Computed values

Compound	Space group	System	Theory	Formation energy from the elements [eV per atom]
ScAl2N3	P3m1	-	r²SCAN	-1.7
Bi2TiTe5	P-3	spin polarisation off	r2SCAN+rVV10	-0.5
half-Heusler TaIrGe	-	-	r²SCAN	-0.7
Ni3(PO4)2 (nickel phosphate)	Cmce	-	r2SCAN+U	-2.0
LiPdAg4	C2/m	-	r²SCAN	-0.1
LaTiAg6	P63/mmc	-	r²SCAN	0.1
Zn2Sc2O5	Pca2_1	-	r²SCAN	-2.8
BaTe2O7	Cmcm	-	r²SCAN	-1.6